Computed values

Calculations on the aqueous equilibrium [Ti(H2O)6]³⁺ + C2H4NO2⁻ ⇌ [Ti(C2H5NO2)(OH)(H2O)4]²⁺ + H2O (ligand, in any protonation state: glycinate) with LC-ωPBE-D3(BJ)/SMD//B3LYP-D4 with no outer waters (remark: the same calculation in ωB97M-V/SMD missed its lab check; the method's mean absolute error on like measurements is 10.4 log units) yield a log K for binding at 25 °C of 22.5.
Calculations on the displacement of H₂O from [Rh(H₂O)₆]³⁺ by C₂H₃N₃ to form [Rh(C₂H₃N₃)(H₂O)₅]³⁺ in aqueous solution (ligand, in any protonation state: 1,2,4-triazole) with ωB97M-V/SMD//B3LYP-D4 with no outer waters (remark: this method missed its lab check; the method's mean absolute error on like measurements is 9.3 log units) yield a log K for binding at 25 °C of 10.2 and a standard molar Gibbs energy of reaction at 25 °C of -58.2 kJ mol⁻¹.
With PBE0-D3(BJ)/SMD//B3LYP-D4 with 12 explicit outer waters, we obtain for the ligand exchange reaction [Ce(H₂O)₈]³⁺ + NO₃⁻ → [Ce(NO₃)(H₂O)₇]²⁺ + H₂O in water (ligand, in any protonation state: nitrate) (remark: the same calculation in ωB97M-V/SMD missed its lab check; the method's mean absolute error on like measurements is 3.3 log units) a log K for binding at 25 °C of 3.8.
Calculations on the reaction [Pt(C₃H₄N₂)(H₂O)₃]²⁺ + C₃H₄N₂ ⇌ [Pt(C₃H₄N₂)₂(H₂O)₂]²⁺ + H₂O in aqueous solution (ligand, in any protonation state: pyrazole) with r2SCAN-D4/SMD//B3LYP-D4 with no outer waters (remark: the same calculation in ωB97M-V/SMD missed its lab check; the method's mean absolute error on like measurements is 10.1 log units) yield a log K for binding at 25 °C of 13.8.
With ωB97M-V/SMD//B3LYP-D4 with no outer waters, we obtain for the ligand exchange reaction [Ce(H₂O)₈]³⁺ + C₃H₆NO₂⁻ → [Ce(C₃H₆NO₂)(H₂O)₇]²⁺ + H₂O in water (ligand, in any protonation state: L-alaninate) (remark: this method missed its lab check; the method's mean absolute error on like measurements is 9.3 log units) a log K for binding at 25 °C of 9.8 and a standard molar Gibbs energy of reaction at 25 °C of -56.2 kJ mol⁻¹.
With ωB97M-V/SMD//B3LYP-D4 with 12 explicit outer waters, we obtain for the stepwise complex formation reaction [GaBr(H₂O)₅]²⁺ + Br⁻ ⇌ [GaBr₂(H₂O)₄]⁺ + H₂O in aqueous medium (remark: this method missed its lab check; the method's mean absolute error on like measurements is 2.5 log units) a log K for binding at 25 °C of -4.8 and a standard molar Gibbs energy of reaction at 25 °C of 27.2 kJ mol⁻¹.
With r2SCAN-D4/SMD//B3LYP-D4 with 12 explicit outer waters, we obtain for the reaction [Mn(C₂H₃N₃)(H₂O)₅]²⁺ + C₂H₃N₃ ⇌ [Mn(C₂H₃N₃)₂(H₂O)₄]²⁺ + H₂O in aqueous solution (ligand, in any protonation state: 1,2,4-triazole) (remark: the same calculation in ωB97M-V/SMD missed its lab check; the method's mean absolute error on like measurements is 2.9 log units) a log K for binding at 25 °C of 0.2.
With LC-ωPBE-D3(BJ)/SMD//B3LYP-D4 with no outer waters, we obtain for the aqueous equilibrium [Fe(H2O)6]³⁺ + C9H6NO⁻ ⇌ [Fe(C9H6NO)(H2O)4]²⁺ + 2 H2O (ligand, in any protonation state: 8-hydroxyquinolinate) (remark: the same calculation in ωB97M-V/SMD missed its lab check; the method's mean absolute error on like measurements is 10.4 log units; a ligand is largely a radical, so the oxidation state is only formal) a log K for binding at 25 °C of 34.0.
With PBE0-D3(BJ)/SMD//B3LYP-D4 with no outer waters, we obtain for the aqueous complex-formation reaction Ga(C₂H₄NO₂)₂(H₂O)₂⁺ + C₂H₄NO₂⁻ = Ga(C₂H₄NO₂)₃⁰ + 2 H₂O (ligand, in any protonation state: glycinate) (remark: the same calculation in ωB97M-V/SMD missed its lab check; the method's mean absolute error on like measurements is 10.0 log units) a log K for binding at 25 °C of 17.6.
With ωB97M-V/SMD//B3LYP-D4 with 12 explicit outer waters, we obtain for the aqueous equilibrium [Hg(H₂O)₆]²⁺ + C₁₀H₁₂N₂O₈⁴⁻ ⇌ [Hg(C₁₀H₁₂N₂O₈)(H₂O)]²⁻ + 5 H₂O (ligand, in any protonation state: ethylenediaminetetraacetate) (remark: this method missed its lab check; the method's mean absolute error on like measurements is 2.5 log units) a log K for binding at 25 °C of 34.2 and a standard molar Gibbs energy of reaction at 25 °C of -195.1 kJ mol⁻¹.
With PBE0-D3(BJ)/SMD//B3LYP-D4 with no outer waters, we obtain for the aqueous equilibrium [V(H2O)6]³⁺ + C4H4O6²⁻ ⇌ [V(C4H4O6)(H2O)4]⁺ + 2 H2O (ligand, in any protonation state: L-tartrate) (remark: the same calculation in ωB97M-V/SMD missed its lab check; the method's mean absolute error on like measurements is 10.0 log units) a log K for binding at 25 °C of 22.6.
With ωB97M-V/C-PCM//B3LYP-D4 with no outer waters, we obtain for the aqueous-phase conversion of [Ga(H₂O)₆]³⁺ to [Ga(C₆H₁₂NO₄)(H₂O)₂]²⁺ by uptake of C₆H₁₂NO₄⁻ and loss of 4 H₂O (ligand, in any protonation state: bicinate) (remark: the same calculation in ωB97M-V/SMD missed its lab check) a log K for binding at 25 °C of 32.3.
Calculations on the formation of [Cr(NO₃)₂(H₂O)₄]⁺ from [Cr(NO₃)(H₂O)₅]²⁺ and NO₃⁻ with release of H₂O in aqueous solution (ligand, in any protonation state: nitrate) with LC-ωPBE-D3(BJ)/SMD//B3LYP-D4 with no outer waters (remark: the same calculation in ωB97M-V/SMD missed its lab check; the method's mean absolute error on like measurements is 10.4 log units) yield a log K for binding at 25 °C of 2.8.
Calculations on [Co(H₂O)₆]²⁺ + C₆H₁₅NO₃ = [Co(C₆H₁₅NO₃)(H₂O)₂]²⁺ + 4 H₂O (aqueous) (ligand, in any protonation state: triethanolamine) with LC-ωPBE-D3(BJ)/SMD//B3LYP-D4 with no outer waters (remark: the same calculation in ωB97M-V/SMD missed its lab check; the method's mean absolute error on like measurements is 10.4 log units) yield a log K for binding at 25 °C of 12.5.
Calculations on the formation of [Bi(C₂H₄NO₂)₂(H₂O)₃]⁺ from [Bi(C₂H₅NO₂)(OH)(H₂O)₃]²⁺ and C₂H₄NO₂⁻ with release of H₂O in aqueous solution (ligand, in any protonation state: glycinate) with ωB97M-V/C-PCM//B3LYP-D4 with no outer waters (remark: the same calculation in ωB97M-V/SMD missed its lab check) yield a log K for binding at 25 °C of 20.8.
Calculations on the aqueous equilibrium [Ce(H2O)8]³⁺ + C3H6NO3⁻ ⇌ [Ce(C3H6NO3)(H2O)6]²⁺ + 2 H2O (ligand, in any protonation state: L-serinate) with PBE0-D3(BJ)/SMD//B3LYP-D4 with 12 explicit outer waters (remark: the same calculation in ωB97M-V/SMD missed its lab check; the method's mean absolute error on like measurements is 3.3 log units) yield a log K for binding at 25 °C of 7.1.
Calculations on aqueous complex formation ([Bi(H₃SiO₄)(H₂O)₇]^2+ + H₃SiO₄^- = [Bi(H₃SiO₄)₂(H₂O)₃]^+ + 4 H₂O) (ligand, in any protonation state: silicate) with PBE0-D3(BJ)/SMD//B3LYP-D4 with no outer waters (remark: the same calculation in ωB97M-V/SMD missed its lab check; the method's mean absolute error on like measurements is 10.0 log units) yield a log K for binding at 25 °C of 19.0.
Calculations on [Mo(H₂O)₆]³⁺(aq) + C₃H₂O₄²⁻(aq) ⇌ [Mo(C₃H₂O₄)(H₂O)₄]⁺(aq) + 2 H₂O (ligand, in any protonation state: malonate) with LC-ωPBE-D3(BJ)/SMD//B3LYP-D4 with no outer waters (remark: the same calculation in ωB97M-V/SMD missed its lab check; the method's mean absolute error on like measurements is 10.4 log units) yield a log K for binding at 25 °C of 24.3.
With PBE0-D3(BJ)/SMD//B3LYP-D4 with no outer waters, we obtain for [Ru(C₂H₈N₂)(H₂O)₄]²⁺ + C₂H₈N₂ = [Ru(C₂H₈N₂)₂(H₂O)₂]²⁺ + 2 H₂O (aqueous) (ligand, in any protonation state: ethylenediamine) (remark: the same calculation in ωB97M-V/SMD missed its lab check; the method's mean absolute error on like measurements is 10.0 log units) a log K for binding at 25 °C of 21.7.
With LC-ωPBE-D3(BJ)/SMD//B3LYP-D4 with no outer waters, we obtain for [Sn(C₂H₈NO)(OH)(H₂O)₃]²⁺ + C₂H₇NO = [Sn(C₂H₈NO)₂(OH)₂]²⁺ + 2 H₂O (aqueous) (ligand, in any protonation state: ethanolamine) (remark: the same calculation in ωB97M-V/SMD missed its lab check; the method's mean absolute error on like measurements is 10.4 log units) a log K for binding at 25 °C of 8.6.
Calculations on the reaction [Pb(C₃H₄N₂)(H₂O)₅]²⁺ + C₃H₄N₂ ⇌ [Pb(C₃H₄N₂)₂(H₂O)₄]²⁺ + H₂O in aqueous solution (ligand, in any protonation state: pyrazole) with ωB97M-V/SMD//B3LYP-D4 with 12 explicit outer waters (remark: this method missed its lab check; the method's mean absolute error on like measurements is 2.5 log units) yield a log K for binding at 25 °C of 0.8 and a standard molar Gibbs energy of reaction at 25 °C of -4.6 kJ mol⁻¹.
With LC-ωPBE-D3(BJ)/SMD//B3LYP-D4 with no outer waters, we obtain for the complexation of [Au(H₂O)₄]³⁺ by C₁₀H₁₂N₂O₈⁴⁻ in aqueous solution, forming [Au(C₁₀H₁₃N₂O₈)(OH)]⁻ and releasing 3 H₂O (ligand, in any protonation state: ethylenediaminetetraacetate) (remark: the same calculation in ωB97M-V/SMD missed its lab check; the method's mean absolute error on like measurements is 10.4 log units) a log K for binding at 25 °C of 84.3.
With r2SCAN-D4/SMD//B3LYP-D4 with no outer waters, we obtain for the aqueous equilibrium [Sn(H₂O)₅]²⁺ + C₁₀H₁₂N₂O₈⁴⁻ ⇌ [Sn(C₁₀H₁₂N₂O₈)]²⁻ + 5 H₂O (ligand, in any protonation state: ethylenediaminetetraacetate) (remark: the same calculation in ωB97M-V/SMD missed its lab check; the method's mean absolute error on like measurements is 10.1 log units) a log K for binding at 25 °C of 46.6.
Calculations on the stepwise complex formation reaction [FeBr(H₂O)₅]²⁺ + Br⁻ ⇌ [FeBr₂(H₂O)₄]⁺ + H₂O in aqueous medium with PBE0-D3(BJ)/SMD//B3LYP-D4 with no outer waters (remark: the same calculation in ωB97M-V/SMD missed its lab check; the method's mean absolute error on like measurements is 10.0 log units) yield a log K for binding at 25 °C of 10.4.
With ωB97M-V/SMD//B3LYP-D4 with 12 explicit outer waters, we obtain for aqueous complex formation ([Ba(H₂O)₉]^2+ + C₅H₇O₂^- = [Ba(C₅H₇O₂)(H₂O)₇]^+ + 2 H₂O) (ligand, in any protonation state: acetylacetonate) (remark: this method missed its lab check; the method's mean absolute error on like measurements is 2.5 log units) a log K for binding at 25 °C of 4.7 and a standard molar Gibbs energy of reaction at 25 °C of -26.6 kJ mol⁻¹.
With r2SCAN-D4/SMD//B3LYP-D4 with 12 explicit outer waters, we obtain for the aqueous equilibrium [In(C3H2O4)2(H2O)2]⁻ + C3H2O4²⁻ ⇌ [In(C3H2O4)3]³⁻ + 2 H2O (ligand, in any protonation state: malonate) (remark: the same calculation in ωB97M-V/SMD missed its lab check; the method's mean absolute error on like measurements is 2.9 log units) a log K for binding at 25 °C of -3.1.